Calculated properties

* GeS2 glass, reaction S-S + HBr → S-Br + H-S of one molecule with one S-S bond, at one 2.06 Å bond picked for a low transition state, with the attacked S bonded to 1 S and 1 Ge, and the leaving S to 2 S at an angle of 107° to the bond, before the molecule comes: r²SCAN+rVV10 (remark: a learned potential made the glass) Bader charge of the attacked S -0.35 e, Bader charge of the leaving S 0.02 e